DFT results

Task: estimate the PBEsol result for a (100) slab of TaNbNi intermetallic (Fddd, orthorhombic) (d_slab = 6.3 Å).
Answer: work function 4.41 eV